Computed values

Cd3Zn5Te8 [R3m]
functional: r2SCAN
unit-cell parameter a: 4.431 Å
c lattice constant: 87.50 Å
ρ_calc: 5.642 g/cm3
mean distance to the closest neighbouring atom: 2.687 Å

BiBa2Li2Sb [Imma, No. 74], biaxial ε_∥ = -1%, (001) plane
functional: HSE06
unit-cell parameter a: 6.981 Å
b-axis length: 6.979 Å
c lattice constant: 15.43 Å
ρ_calc: 5.471 g/cm3
mean distance to the closest neighbouring atom: 3.111 Å
shortest Bi–neighbor distance in the first coordination shell: 2.978 Å

InPd3 [Pm-3m, No. 221]
functional: r2SCAN
unit-cell parameter a: 4.006 Å
ρ_calc: 11.21 g/cm3
mean distance to the closest neighbouring atom: 2.833 Å

ScSeS [P-1, No. 2]
functional: r2SCAN
unit-cell parameter a: 3.890 Å
b-axis length: 5.147 Å
c lattice constant: 6.977 Å
ρ_calc: 4.037 g/cm3
mean distance to the closest neighbouring atom: 2.483 Å